{"compound": "gas-phase reaction CO → C + O", "method": "ωB97M-V//PBE0-D3(BJ)", "remark": "not checked against measurements", "reaction enthalpy at 298 K [kJ/mol]": 1078.7}
{"compound": "Ag(100) + 12.0 Cl/nm² (adsorbed on the bare surface)", "system": "1.33 nm² cell", "method": "r2SCAN+rVV10", "remark": "a rebuilt layer, which a real surface needn't reach", "mean Bader charge before the modification (surface Ag bonded to 1 Cl of the added atoms) [e]": 0.02, "mean Bader charge after the modification (surface Ag bonded to 1 Cl of the added atoms) [e]": 0.11, "mean length of the intact back bonds to Ag before the modification (surface Ag bonded to 1 Cl of the added atoms) [Å]": 2.878, "mean length of the intact back bonds to Ag after the modification (surface Ag bonded to 1 Cl of the added atoms) [Å]": 2.889}
{"compound": "a free-standing (110) film of 8 cation layers cut from monoclinic (P21/c) HfO2", "system": "with 1 NH3 taken up on each face per 38 Å² cell", "method": "r2SCAN on r2SCAN+rVV10 geometries", "remark": "not checked against measurements", "surface energy (mean of both faces, relative to the crystal and free NH3 at 0 K) [J/m²]": 1.03, "energy relative to the bulk monoclinic (P21/c) phase and free NH3 at 0 K [meV per cation]": 303.1, "energy change from the bare film (per NH3 taken up, negative if favorable) [eV]": -1.505}
{"compound": "perovskite BaTiO3 with 1 Ca for Ti and 1 O vacancy in 8 formula units", "system": "lowest arrangement found, stress-free, space group P1", "method": "r2SCAN+rVV10", "remark": "not checked against measurements; a lower form of the perovskite cell exists; functionals give different space groups", "largest displacement of O from its ideal site [Å]": 0.59}